Q: What does r²SCAN on HSE06 geometries give for substitutional Zn next to an interstitial O atom ($\mathrm{Zn_{Si}}$–$\mathrm{O_{i}}$) in diamond cubic Si (space group No. 227) (charge -1, spin 1/2, about Cs symmetry, nucleus: Si with 4 Si at 2.32 to 2.37 Å, 2.32 Å from the atom with the most spin, mean of 2 alike) (remark: the isotropic part lacks core polarization)?
A: The isotropic ²⁹Si hyperfine parameter A$_{iso}$ is -21.9 MHz and the b(²⁹Si) (A∥ = a + 2b) is -2.81 MHz.

Q: What does HSE06 give for Al on Si's site next to interstitial H in 4H-SiC (space group P63mc) (4H polytype, charge -1, spin 1/2, on the quasi-cubic site of Si, about Cs symmetry, nucleus: Si with 4 C at 1.87 to 1.91 Å and 1 H at 1.94 Å, 1.94 Å from the atom with the most spin, mean of 2 alike) (remark: this charge is never the stable one; the isotropic part lacks core polarization)?
A: The isotropic ²⁹Si hyperfine parameter A$_{iso}$ is -30.8 MHz and the b(²⁹Si) (A∥ = a + 2b) is 0.56 MHz.